DFT results

formula & case & method & remark & Arrhenius Ea of the reaction from the adsorbed state at 250 °C [eV] & log10(k/s⁻¹) from the adsorbed state at 250 °C & common logarithm of the rate coefficient for the reverse process (per second) at 250 °C & log10 of the reactive uptake coefficient at 250 °C \\
\hline
methylated amorphous SiO2 (a model of SiOCH), with 2.8 Si-CH3 and 1.4 OH per nm² & reaction O-H* + CoCp2 → O-Co(C5H5)* + CpH (CoCp2 = bis(cyclopentadienyl)cobalt) at a full inhibitor layer of acetic acid (bound by AcOH + OH* → C2H3O2* + H2O; 0.7 per nm²), 1.45 nm² cell, gas at 10 Pa & transition-state theory on HSE06-D3(BJ)//r2SCAN+rVV10 & not checked against measurements; from a constrained structure, not a true saddle; one patch of a glass that a learned potential made; the slab may have a lower form; the true top may be higher; with estimated vibrations & 1.59 & -3.2 & 9.1 & -14.5 \\